a-SiO2 slab with 4.1 surface OH per nm², reaction [C2H2N3]* + HfCp(NMe2)3 → NMe2* + [C2H2N3]Hf(C5H5)(NMe2)2 (HfCp(NMe2)3 = (cyclopentadienyl)tris(dimethylamido)hafnium) at a full inhibitor layer of 1,2,4-triazole (bound by triazole + OH* → C2H2N3* + H2O; 3.4 per nm²), 1.45 nm² supercell by optB88-vdW//r²SCAN+rVV10 (remark: not checked against measurements; one patch of a glass that a learned potential made; the by-product is still bonded; the slab has a lower form) -> reaction energy (from the separated reactants to an intermediate that still holds the by-product) -1.24 eV